Computed values

orthorhombic In₅Sb [Cmmm, no. 65] by r²SCAN → width of the hyperbolic region 0.00 eV, mean imaginary part of the interband dielectric function from 800 to 2500 nm 72
AgIn4SnS8 [R3m] by r²SCAN → width of the hyperbolic region 0.00 eV, mean imaginary part of the interband dielectric function from 800 to 2500 nm 1.3
Ni6ZnB3 [Cmc21] by r²SCAN → width of the hyperbolic region 0.00 eV, mean imaginary part of the interband dielectric function from 800 to 2500 nm 44
tetragonal GaInPd₂Ba [P4/nmm, no. 129] by r²SCAN → width of the hyperbolic region 0.00 eV, mean imaginary part of the interband dielectric function from 800 to 2500 nm 35